| Formula | Space group | Functional | Remark | Mixing enthalpy with respect to I41/amd LiTi2O4 and I41/amd NaTi2O4 [meV per atom] |
|---|---|---|---|---|
| NaLiTi4O8 | F-43m, cubic | DFT-r2SCAN | doubtful: it includes the strain energy of another functional's geometry | 7.011 |